Simulation summary

compound & symmetry & functional & Sc 3d PDOS at E$_{F}$ (states/eV/Sc atom) & Co 3d PDOS at E$_{F}$ (states/eV/Co atom) & Pt 5d PDOS at E$_{F}$ (states/eV/Pt atom) & Sn 5s PDOS at E$_{F}$ (states/eV/Sn atom) & Sn 5p PDOS at E$_{F}$ (states/eV/Sn atom) \\
\hline
ScCoPtSn & F-43m & r²SCAN & 0.35 & 0.081 & 0.16 & 0.014 & 0.14 \\